Simulation summary

NbMoN2 (P3m1), neutral molybdenum monovacancy (site 2 of 2), 32-atom supercell, referenced to the pure elements by AM05 (remark: doubtful: it includes the strain energy of another functional's geometry) -> energy of formation 1.33 eV
tetradymite-type Sb2SeTe2 (R-3m), neutral Se interstitial, under +2% of biaxial strain in the (0001) plane, 35-atom cell, from the pure elements by PBE+D3 (remark: doubtful: it includes the strain energy of another functional's geometry) -> energy of formation 2.09 eV
Si4C3Ge (Amm2), neutral Ge-on-C antisite (site 2 of 2), 32-atom cell, from the pure elements by optB86b-vdW (remark: doubtful: it includes the strain energy of another functional's geometry) -> energy of formation 1.40 eV
GeSi5N8 (I-4), neutral Si vacancy (site 1 of 2), 28-atom cell, from the pure elements by MACE-MPA-0 (machine-learned potential) -> energy of formation 10.45 eV
NbWS2Se2 (P-6m2), neutral niobium monovacancy, 24-atom supercell, referenced to the pure elements by DFT-PBEsol (remark: doubtful: it includes the strain energy of another functional's geometry) -> energy of formation 3.92 eV
InAlN2 (P3m1), neutral aluminum monovacancy, 36-atom supercell, referenced to the pure elements by MACE-MPA-0 (machine-learned potential) -> energy of formation 7.95 eV
Mo2S3Se (P-6m2), neutral S vacancy (site 1 of 3), 36-atom cell, from the pure elements by DFT (LDA) (remark: doubtful: it includes the strain energy of another functional's geometry) -> energy of formation 3.62 eV
Li6VCl8 Suzuki phase, neutral chlorine monovacancy (6-fold site), 30-atom supercell, referenced to the pure elements by BLYP (remark: doubtful: it includes the strain energy of another functional's geometry) -> energy of formation 4.63 eV
BiCuSeO (P4/nmm), neutral bismuth-on-copper antisite, 32-atom supercell, referenced to the pure elements by SevenNet-0 (machine-learned potential) -> energy of formation 1.48 eV
HfSiS (P4/nmm), neutral silicon self-interstitial, 24-atom supercell at -1% equibiaxial strain parallel to (001), pure elements as reservoirs by DFT-PBE (remark: doubtful: it includes the strain energy of another functional's geometry) -> energy of formation 5.98 eV
CuPt-ordered Ga2AsSb (R3m), neutral Li interstitial, 52-atom cell, from the pure elements by DFT (r2SCAN) -> energy of formation 0.00 eV
SrPd2As2 (I4/mmm), neutral As vacancy, 25-atom cell, from the pure elements by DFT-PBEsol (remark: doubtful: it includes the strain energy of another functional's geometry) -> energy of formation 1.58 eV